- MnFe$_2$Al$_4$ (space group R$\bar{3}$m), under 10 GPa: PET-OMat-S (machine-learned potential) volume 13 Å³ per atom
- Au$_2$InPd$_7$Sn$_2$ (space group Cm): r2SCAN volume 17 Å³ per atom